Calculated properties

When hcp copper (P6₃/mmc, no. 194) ((112̄0) biaxial strain, ε = +2%) is calculated with GGA-PBEsol (remark: doubtful), the relative change in the (112̄0) interplanar spacing is -1.401 %.
We ran PBE+U on EuFe2Al10 (Cmcm) and found that its cell parameter a is 8.981 Å, its b is 10.21 Å and its lattice parameter c is 9.060 Å.
When Ge4SSe7 (C2) (+1.5% biaxial strain in the (010) plane) is calculated with PBE+D3(BJ) (remark: doubtful: it relaxed to a cell whose proportions differ from the given one's by over 8%), the effective mass of electrons is 0.51 mₑ.
When Gd1 Si4 Y1 (I4̄m2, no. 119) is calculated with MACE-MPA-0 (machine-learned potential), the lowest zone-center optical phonon frequency (negative if imaginary) is 75.79 1/cm.
When Ag6 Co5 Ir1 (P3m1, no. 156) is calculated with BLYP, the average DOS within approximately ±0.4 eV of the Fermi level is 0.880 states/eV per atom, the spin polarization around the Fermi energy is -53.88 % and the maximum atom-resolved spin moment is 1.786 Bohr magnetons.
We ran GGA-PBE on LiFeF4 (I41/amd) (remark: not the ground state) and found that its maximum atom-resolved spin moment is 3.845 Bohr magnetons.
We ran r2SCAN+rVV10 on bismuth monochloride (C2/m, no. 12) and found that its mh* (harmonic average over directions) is 0.319 mₑ.
When P4 Re1 W1 (Cm, no. 8) is calculated with GGA-PBE, the average DOS within approximately ±0.2 eV of the Fermi level is 0.343 states/eV per atom.